Q: What does LDA give for MoRe3Te8 [No. 6]?
A: The DOS within ~0.4 eV of E_F is 0.464 states/eV per atom.

Q: What does PBE give for SnSi3Ge4 [No. 160] (remark: doubtful)?
A: The DOS within ~0.4 eV of E_F is 0.080 states/eV per atom.

Task: estimate the LDA result for a neutral Mo monovacancy in AgMo2KC2 [No. 187] (supercell of 24 atoms).
Answer: DOS within ~0.4 eV of E_F 0.587 states/eV per atom

Task: estimate the optB88-vdW result for In substituting for Si in TiSi [Cmmm] (under +0.8% of biaxial strain in the (010) plane, 1 in 16).
Answer: DOS within ~0.4 eV of E_F 0.612 states/eV per atom